First-principles data

Within r2SCAN meta-GGA, an O atom (bonded to 1 In, 1 Ga and 1 Zn at 1.83 to 2.14 Å) in amorphous mixed oxide of indium, gallium and zinc in the atomic proportions 1:2:1 (quenched structure 3, no defects) (remark: such values missed their lab check; a learned potential made the glass) is found to have a quadrupole coupling C_Q of ¹⁷O of 4.78 MHz and a field-gradient asymmetry η of 0.75.
Within r2SCAN meta-GGA, a vacancy on the Ge sublattice in zinc-blende SiGe (ordered alloy, charge state 0) (remark: metastable, as the same atoms form a lower defect) is found to have a Bader charge of Si (one atom 2.0 Å from the defect's centre) of 0.22 e, a Bader charge of Si (mean over 3 atoms 2.1 Å from the defect's centre) of 0.21 e, a Bader charge of Ge (mean over 2 atoms 3.6 Å from the defect's centre) of -0.24 e, a Bader charge of Ge (mean over 2 atoms 3.7 Å from the defect's centre) of -0.25 e, a Bader charge of Ge (mean over 8 atoms 3.9 Å from the defect's centre) of -0.35 e and a Bader charge of Si (one atom 4.7 Å from the defect's centre) of 0.36 e.
the aqueous reaction HF + Al(OH)2(OAlF(OH)(H2O))(H2O) → AlF2(OH)(H2O) + Al(OH)3(H2O) (undissociated molecules at 1 mol/L in pure water, no explicit solvent) was studied in ωB97M-V/SMD//B3LYP-D4 (remark: checked against only a few measurements; the continuum hydrates HF too weakly), where its Gibbs energy of reaction at 25 °C equals -19.5 kJ/mol and its electronic energy of reaction equals -2.6 kJ/mol.
Within PBE0-D3(BJ)//ωB97X-D3(BJ), the product complex of the vapor-phase ligand redistribution Ga(CH3)3 + AlH3 → GaH(CH3)2 + AlH2(CH3) (spin multiplicity 1) (remark: not checked against measurements) is found to have an enthalpy at 298 K relative to the separated reactants of -145.3 kJ/mol.
Within harmonic transition-state theory on r2SCAN+rVV10//rev-vdW-DF2, the reaction cyclo[C(CH2CH3)CH(O)CHCHCHCH]* → PhEt* + O* on Ru(10-15) (PhEt: ethylbenzene) (remark: the same calculation in rev-vdW-DF2 missed its lab check on barriers) is found to have a log10 of the forward rate constant in s⁻¹ (200 °C) of 10.9, a log10 of the forward rate constant in s⁻¹ (300 °C) of 11.4, a log10 of the forward rate constant in s⁻¹ (400 °C) of 11.8 and a log10 of the backward rate constant in s⁻¹ (300 °C, per site at unit coverages) of -3.4.
Within r2SCAN+rVV10, an adatom of Al on free-standing monolayer 1T-PtSe2 (remark: depends on the cell's size; the same atoms are lower as another defect; such values missed their lab check) is found to have a transition level above valence band (+1/0) of 0.43 eV, a transition level below conduction band (+1/0) of 1.14 eV and a transition level relative to the vacuum level (+1/0) of -5.52 eV.
Within HSE06 on r2SCAN geometries, an O atom (bonded to 2 In and 2 Zn at 1.92 to 2.23 Å) in low-density amorphous InGaZnO4 (5.53 g/cm³) (quenched structure 3, no defects) (remark: such values missed their lab check; a learned potential made the glass) is found to have a quadrupole coupling C_Q of ¹⁷O of -1.37 MHz.
polar orthorhombic (Pca21) HfO2 with Ca on 3.12% of the cation sites and compensating vacancies on 1.56% of the O sites ((001) film at -2% biaxial strain, one quasi-random Hf31CaO63 cell) was studied in DFT (PBEsol) (remark: not checked against measurements), where its lattice constant a equals 5.128 Å, its lattice constant b equals 4.921 Å and its lattice constant c equals 5.132 Å.
The reaction Ru(tmm)(CO)3 → Ru(tmm)(CO)2* + CO (Ru(tmm)(CO)3 = tricarbonyl(trimethylenemethane)ruthenium) at a full inhibitor layer of trimethoxy(propyl)silane (bound by Si(nPr)(OMe)3 + H* → SiC5H13O2* + CH4O; 2.3 per nm²), less one molecule per cell, on hydroxylated monoclinic ZrO2 (-111) surface with a bridging OH density of 4.5 nm⁻² (lateral cell area: 1.33 nm²) was studied in optB88-vdW//r2SCAN+rVV10 (remark: not checked against measurements), where its transition-state energy (relative to the separated reactants) equals 0.57 eV, its activation barrier (from the adsorbed state) equals 1.80 eV, its shift of the transition-state energy by the inhibitor (inhibited less uninhibited surface, each at its best site) equals -0.06 eV, its reaction energy (from the separated reactants to the adsorbed products) equals 0.59 eV and its reaction energy (from the separated reactants to the separated products) equals 0.59 eV.
2H-MoTe2 (P63/mmc) with 12.5% of the Mo atoms replaced by Nb (1.6×10²¹ cm⁻³) (ordered uncharged dopants in a bulk layered crystal, r2SCAN+rVV10-optimized lattice of the undoped material, spin-orbit effects ignored) was studied in LAK on r2SCAN+rVV10 geometries (remark: not checked against measurements), where its shift of the valence band edge on doping (aligned at the host's cores) equals 0.142 eV, its spectral weight kept by the valence band edge equals 94 %, its share of the valence band edge on Nb equals 8.4 %, its spin splitting of the valence band edge (minority minus majority) equals 0.023 eV, its shift of the conduction band edge on doping (aligned at the host's cores) equals 0.080 eV and its spectral weight kept by the conduction band edge equals 94 %.
The reaction Ti-O + H2 → Ti-H + H-O of one molecule with one Ti-O bond in amorphous TiO2 (at one 1.92 Å bond picked as typical, with the attacked Ti bonded to 6 O, and the leaving O to 3 Ti at angles of 97° and 155° to the bond, in the product) was studied in r2SCAN+rVV10 (remark: a learned potential made the glass; reducing the cations instead may be far more favourable; the attacked bond doesn't fully break), where its Bader charge of the attacked Ti equals 2.19 e, its Bader charge of the leaving O equals -1.27 e, its Bader charge of the molecule's attacking H equals -0.35 e and its Bader charge of the transferred H equals 0.64 e.
The band of the antisymmetric deformation of CH3 bonded to Si (mixed with the antisymmetric deformation of CH3 bonded to Al and Si; 4 modes per cell) at the reacting site after the step SiMe3(NMe2) → SiMe3* + NMe2* on bare AlN(10-10) (0.9 nm² cell) was studied in r2SCAN+rVV10 (remark: the product may have lower forms), where its harmonic wavenumber (intensity-weighted mean) equals 1435 cm-1 and its harmonic wavenumber with D in place of H equals 1037 cm-1.
Within harmonic transition-state theory on optB88-vdW//rev-vdW-DF2, the reaction SiH2Cl2* → SiH2Cl* + Cl* on Si-terminated C54-TiSi2(111) (remark: the same calculation in rev-vdW-DF2 missed its lab check on barriers; only an estimate, as no saddle converged) is found to have a log10 of the forward rate constant in s⁻¹ (200 °C) of 10.7, a log10 of the forward rate constant in s⁻¹ (300 °C) of 11.0, a log10 of the forward rate constant in s⁻¹ (400 °C) of 11.2, a log10 of the backward rate constant in s⁻¹ (300 °C, per site at unit coverages) of 8.1 and a log10 of the reaction probability per collision from the gas (300 °C) of -1.7.
Within PBE0-D3(BJ)//ωB97X-D3(BJ), the gas-phase dissociative ionization e⁻ + c-C4HF7 → c-C4F7 + H⁺ + 2 e⁻ (parent molecule: heptafluorocyclobutane) is found to have a thermochemical threshold energy at 0 K of 17.63 eV.
bond scission in a free NiPr molecule to form CH3CHN and CH3 (parent molecule: isopropylnitrene) was studied in CCSD(T)//ωB97X-D3(BJ) (remark: not checked against measurements), where its bond dissociation energy at 0 K equals 0.82 eV.
Within PBE0-D3(BJ)/SMD//B3LYP-D4 with no outer waters, the aqueous conversion of [Ce(C2H4NO2)2(H2O)5]⁺ (tricapped trigonal prismatic, doublet, ligand bound by 2 amine N and 2 carboxyl O) to [Ce(C2H4NO2)2(H2O)6]⁺ (capped square antiprismatic, doublet, ligand bound by 1 amine N and 2 carboxyl O) (balanced by liquid water; ligand, in any protonation state: glycinate) (remark: not checked against measurements) is found to have a standard Gibbs energy change at 25 °C of 8.0 kJ/mol.
Within r2SCAN ΔSCF on r2SCAN+rVV10 geometries, an O atom (bonded to C, and to 2 Mo of the surface; one of 2 alike) of intact adsorbed CoCp(CO)2 on bare Mo(110) (coverage 0.89 per nm²) (remark: its lab check passed, but had no case like this) is found to have a core-level O 1s binding energy (from the Fermi level, calibrated to one measured line) of 531.23 eV.
Within HSE06 hybrid DFT, a Ge dangling bond with mixed back-bonding (two O, one Ge) near GeO2-covered Ge(001), model 2 (1.1 Å into the amorphous GeO2 from interface 1, total charge 0, reaction: Ge• + H2O → Ge-OH + H) (remark: one path at one site in one model; the released atom ends up bonded, not free; an end point may not be fully relaxed; may include a change elsewhere in the stack; more than one step, with one saddle converged; the path dips below its start; not checked against measurements) is found to have a forward barrier of 1.49 eV.
Within r2SCAN meta-GGA, B_Si at the CoSi2(111)/Ru(0001) coincidence interface (Si-terminated CoSi2) (most stable solute site, one solute atom every 0.86 nm², 7:13 match of surface cells, rotated 5.2°, Ru strained 2% and 2% in-plane) (remark: an idealized interface, with no sites tried inside the Ru) is found to have a shortest B-Co distance from the solute of 2.07 Å, a shortest B-Si distance from the solute of 2.19 Å, a Bader charge of the B solute of -0.49 e and a Voronoi volume of the B solute of 10.3 Å³.
Within r2SCAN ΔSCF on r2SCAN+rVV10 geometries, a Pt atom (bonded to 6 C) of intact adsorbed Pt(MeCp)Me3 on clean Ir(111) surface (adsorbate coverage of 0.98 per nm²) (remark: its lab check passed, but had no case like this; its calibration, in a metal, may not carry over; a charge-transfer final state, so the main line may lie higher; less sure for a transition metal in a compound) is found to have a core-level Pt 4f7/2 binding energy (from the Fermi level, calibrated to one measured line) of 73.31 eV.
H incorporated on the N sublattice in cubic boron nitride (defects of charge +2, ignoring scattering from mobile carriers) was studied in r2SCAN + T-matrix and Boltzmann transport (remark: this method missed its lab check on dopants that give free carriers; the defect's scattering is probably a little low), where its threshold defect concentration (lowering the lattice thermal conductivity at 300 K by 10%) equals 4.5e+18 cm⁻³ and its threshold defect concentration (lowering the lattice thermal conductivity at 300 K by 50%) equals 6.7e+19 cm⁻³.
Within r2SCAN+rVV10 on r2SCAN geometries, an additional antimony atom in the amorphous SiO2 matrix (q = +1, EF = Eg/2 above the VBM, average of the lowest-energy sites of all cells) (remark: not checked against measurements; a learned potential made the glass) is found to have a solution energy (against bulk Sb) of 2.86 eV and a solution energy (against a free Sb atom) of 0.07 eV.
Within r2SCAN+rVV10 on rescaled rev-vdW-DF2 geometries, substitutional Sb at the Si site 3.0 Å below the Co/Si-terminated CoSi(100) surface (remark: the same calculation in rev-vdW-DF2 missed its lab check on pure metals; the slab may have a lower magnetic state; the clean slab may be magnetic) is found to have a substitution energy (Sb taken from gaseous SbH3 minus 3/2 H2, Si returned to solid Si) of 1.36 eV.
Within r2SCAN+rVV10, TiF4/Ge(100)-p(2×2), clean surface with buckled dimers (0.78 intact molecules per nm²) is found to have a deformation energy of the surface of 0.29 eV, a deformation energy of the adsorbate of 1.44 eV, an interaction energy of the deformed adsorbate and surface of -2.40 eV, a nonlocal dispersion term of the adsorption energy of -0.29 eV, a zero-point energy change on adsorption of 0.00 eV and a highest harmonic wavenumber of the adsorbate of 788 cm-1.